First-principles data

[rev-vdW-DF2] Sb6SeTe8 (P3m1): formation enthalpy = -0.1 eV/atom
[r²SCAN+D3(BJ)] SrCuOF (P4/nmm): formation enthalpy = -2.3 eV/atom
[optB86b-vdW] Ti2Mn2VFeAl2 (P-4m2) (remark: doubtful: it includes the strain energy of another functional's geometry): formation enthalpy = -0.2 eV/atom
[GGA-PBEsol] Ag4CoAl5 (P4/mmm): formation enthalpy = -0.2 eV/atom
[rVV10] C14H4Se12 (P-1): formation enthalpy = 0.5 eV/atom
[PET-MAD-S 1.6 (machine-learned potential)] CdZn5SSe5 (P3m1): formation enthalpy = -0.9 eV/atom
[rVV10] C3H6Se (P21/c): formation enthalpy = -0.1 eV/atom
[SevenNet-l3i5 (machine-learned potential)] Rb3TeO3F3 (R3): formation enthalpy = -2.0 eV/atom
[MACE-MPA-0 (machine-learned potential)] CaInSn4 (Immm) (remark: doubtful: it relaxed to a cell whose proportions differ from the given one's by over 8%): formation enthalpy = -0.2 eV/atom
[RPA@r²SCAN] CaRu2BGe2 (P4/mmm): formation enthalpy = -0.4 eV/atom
[BLYP] NiB2SiO6 (R-3) (remark: doubtful: it includes the strain energy of another functional's geometry): formation enthalpy = -2.1 eV/atom
[r²SCAN+rVV10] RuPtAl (Cmcm) (remark: doubtful: it includes the strain energy of another functional's geometry): formation enthalpy = -0.5 eV/atom
[WC] ZrTa2Mo2C5 (C2/m) (remark: doubtful: it includes the strain energy of another functional's geometry): formation enthalpy = -0.5 eV/atom
[r²SCAN] Cu2CdTiSe2Te2 (Fmm2): formation enthalpy = -0.5 eV/atom
[WC] Ge2Sn2STe3 (P4/mmm): formation enthalpy = -0.2 eV/atom
[DFT-LDA] Y2CoGa8 (P4/mmm) (remark: doubtful: it includes the strain energy of another functional's geometry): formation enthalpy = -0.6 eV/atom
[DFT-LDA] Y2AsBi (P4/mmm): formation enthalpy = -1.2 eV/atom
[HSE] PbSn4O9 (C2): formation enthalpy = -1.4 eV/atom
[r²SCAN+SOC] Zr4V4SiGe3 (Pm): formation enthalpy = -0.7 eV/atom
[GGA-PBEsol] AuCu2Sn4 (R-3m): formation enthalpy = -0.1 eV/atom
[r²SCAN] Cd3PbTe4 (Pm-3m): formation enthalpy = -0.4 eV/atom
[MACE-MPA-0 (machine-learned potential)] YIn2Ga2Sb5 (Immm): formation enthalpy = -0.1 eV/atom
[HSE] LaSc3As4Se4 (Pm): formation enthalpy = -1.4 eV/atom
[rev-vdW-DF2] Co2Pt3Ni3 (Pm) (remark: doubtful: it includes the strain energy of another functional's geometry): formation enthalpy = -0.1 eV/atom